Task: estimate the optB88-vdW//rev-vdW-DF2 result for CH3CN adsorbed on Co(0001) (remark: the same calculation in rev-vdW-DF2 missed its lab check on binding energies).
Answer: harmonic-oscillator adsorption free energy at 10 Pa, 200 °C -0.40 eV, harmonic-oscillator adsorption free energy at 10 Pa, 300 °C -0.15 eV and harmonic-oscillator adsorption free energy at 10 Pa, 400 °C 0.11 eV

Q: What does r2SCAN+rVV10 give for a gain peak (mostly the rock of CH3 bonded to N) in the infrared difference spectrum (after less before, reacting groups only, field normal to the surface, 20 cm-1 line width) of the step N-H* + SiMe3(NMe2) → N-SiMe2(NMe2)* + CH4 on β-Si3N4(0001) (NH2: 6.0 nm⁻², NH: 6.0 nm⁻²) (cell area 1.5 nm²) (remark: not checked against measurements; the product may have lower forms)?
A: The IR intensity increase ΔI per cell, as one line of the same peak height is 10 km/mol.

Q: What does r2SCAN+rVV10 with PBEsol's Born charges and ε∞ give for Ga-substituted rutile TiO2 (8-f.u. supercell, 2 Ga_Ti, 1 oxygen vacancy) (single-domain epitaxial (110) film at 0 K, biaxial strain of 0%, fixed cell, most stable of the arrangements tested, Cm phase, ideal rutile frame with a ≤ b) (remark: this method missed its lab check; functionals disagree on whether it's polar; for one orientation of the dopants; the cell is polar, so this may be a frozen ferroelectric's response; undoped rutile TiO2 comes out much too soft)?
A: The large-signal out-of-plane permittivity over ±1 MV/cm is 88.4, the polarisation response to a 1 MV/cm field normal to the film, in the less polarisable sense is 6.19 μC/cm2 and the stored energy density at an out-of-plane field of 1 MV/cm in the stiffer direction is 2.90 J/cm³.

Q: What does RPBE//rev-vdW-DF2 give for the reaction Ru(C6H6)* + O* → Ru* + cyclo[CH(O)CHCHCHCHCH]* on Ru(10-11) (remark: this method puts whole depositions too far uphill)?
A: The reaction energy at infinite separation of the adsorbed species is 0.72 eV.

Q: What does DFT (PBEsol) give for wurtzite AlN co-doped with Sr (8.33% of cation sites) and Ge (8.33% of cation sites) (zero external stress, random alloy modelled by one Al40Sr4Ge4N48 SQS, no domain walls) (remark: not checked against measurements)?
A: The second-order elastic constant C11 is 310 GPa, the second-order elastic constant C12 is 122 GPa, the second-order elastic constant C13 is 104 GPa, the second-order elastic constant C33 is 307 GPa and the second-order elastic constant C44 is 89 GPa.

Q: What does ωB97X-D3(BJ) give for gaseous NbFCl⁻ (triplet, anion of: chlorofluoroniobium) (remark: a ground state's spin is unsure)?
A: The Hirshfeld charge q(Nb) is -0.24 e, the Hirshfeld charge q(F) is -0.36 e, the Hirshfeld charge q(Cl) is -0.40 e, the Hirshfeld spin population ρ_spin(Nb) is 2.00, the Hirshfeld spin population ρ_spin(F) is 0.00 and the Hirshfeld spin population ρ_spin(Cl) is 0.01.

Q: What does ωB97M-V without VV10//ωB97X-D3(BJ) give for gaseous RuF3(NH2) (name: amidotrifluororuthenium) (remark: a ground state's spin is unsure)?
A: The permanent dipole moment (PDM) is 4.61 D.

Task: estimate the rev-vdW-DF2 result for N in place of one Al atom 5.4 Å below the Al-terminated Al3Ti(110) surface (N relaxes off the site) (remark: this method missed its lab check on pure metals).
Answer: ΔE_sub (N from NH3(g) − 3/2 H2(g), Al to Al(s)) 1.30 eV

Q: What does harmonic transition-state theory on rev-vdW-DF2 give for the reaction Mo((CH3)3CN)2(N(CH3)2)2* → Mo((CH3)3CN)2(CH3NCH2)(N(CH3)2)* + H* on Mo(110) precovered with 1.1 (CH3)3CN per nm² (1.75 nm² cell) (remark: this method missed its lab check on clean surfaces' barriers; may be too fast, as any rise to the separated fragments isn't counted)?
A: The log10(reaction probability per collision from the gas) at 300 °C, site blocking by the layer ignored is 0.0.

Q: What does r2SCAN + Boltzmann transport with a constant mean free path give for β-WB (r2SCAN-optimized geometry with lattice parameters c < a < b) (remark: not checked against measurements)?
A: The orbital contribution to the transverse MR ratio (3-axis avg., B·λ = 100 T·nm) is 0.84 %, the orbital contribution to the transverse MR ratio (3-axis avg., B·λ = 1000 T·nm) is 25 %, the orbital LMR at B × MFP = 100 T nm (mean of three axes) is 0.46 % and the orbital LMR at B × MFP = 1000 T nm (mean of three axes) is 15 %.

Q: What does r2SCAN + transition-state theory with r2SCAN vibrations give for interstitial nickel (Ni_i) in NiSi (Pnma) (remark: this method missed its lab check on diffusion in compounds)?
A: The lg D of the migrating defect in the [010] direction (b axis), D in cm² s⁻¹, 300 °C is -18.8.

Task: estimate the r2SCAN+rVV10 on r2SCAN geometries result for one impact of a neutral 15 eV Ar atom on (100)-oriented Si slab with a 2×1 reconstruction and every dimer atom singly terminated by Br (incident along the normal, aimed at a point 0.1 Å from the middle of the widest gap between the top atoms, on a line that passes 1.90 Å from Si 1.2 Å below the top and 0.15 Å from Si 2.5 Å below the top, slab at 0 K, at the moment of the greatest force on the projectile) (remark: not checked against measurements; one trajectory, not a mean).
Answer: relative potential energy (reference: substrate at rest, projectile far from the surface) 8.92 eV

Q: What does scalar-relativistic CCSD(T) give for an isolated pair of neutral K and Ga atoms (lowest electronic state found, head-on collision, by centre-of-mass energy) (remark: not checked against measurements)?
A: The minimum internuclear distance at a collision energy of 1 eV is 2.291 Å, the minimum internuclear distance at a collision energy of 3 eV is 1.994 Å, the minimum internuclear distance at a collision energy of 10 eV is 1.621 Å, the minimum internuclear distance at a collision energy of 30 eV is 1.306 Å, the minimum internuclear distance at a collision energy of 100 eV is 0.992 Å and the minimum internuclear distance at a collision energy of 300 eV is 0.731 Å.

Task: estimate the r2SCAN meta-GGA result for an O atom (bonded to 4 Zn; 3.18 Å from the defect) at an O vacancy holding two H (charge +2; as one H on metal and a hydroxyl; the missing O was bonded to 2 In and 2 Zn; nearest metals Zn at 1.9 Å, In at 2.0 Å, In at 2.3 Å, Zn at 3.0 Å and Zn at 3.5 Å) in amorphous In-Zn-O with In:Zn = 1:2 (remark: such values missed their lab check; a learned potential made the glass; the sign means little, as η is near 1).
Answer: ¹⁷O quadrupolar coupling constant C_Q 1.87 MHz and asymmetry parameter η of the electric field gradient tensor 0.94

Q: What does r2SCAN-D4/SMD//B3LYP-D4 give for the cleavage of the Si–Sn bond by aqueous HF2⁻ in the SiH3-SnH3 cluster model of SiGeSn (associative attack at 1 molar etchant, with 3 more water molecules included explicitly) (remark: this method missed its lab check)?
A: The ΔG‡ at 25 °C (maximum rise in G from the reactants or any prior minimum) is 55.3 kJ/mol and the log10(k_Eyring/s⁻¹) per bond at 25 °C with 1 mol/L etchant is 3.1.

Q: What does ωB97M-V//ωB97X-D3(BJ) give for gaseous TaF (name: tantalum monofluoride)?
A: The tantalum 6s content of the orbital vacated by vertical electron removal is 90 %, the proportion of the orbital losing an electron on vertical ionization that is not described by the free atoms' occupied shells is 6 % and the root-mean-square (RMS) radius of the orbital from which the electron is removed in vertical ionization is 1.9 Å.